tetragonal ZnLi₆Mg [P4/mmm, No. 123]
functional: PET-OMAD-S (machine-learned potential)
remark: without LO-TO splitting
highest optical phonon frequency at Γ: 377 cm^-1

TiSnSSe3, sheet, +2% uniaxial strain along a shortest lattice vector
functional: DFT-LDA
remark: without LO-TO splitting
highest optical phonon frequency at Γ: 347 cm^-1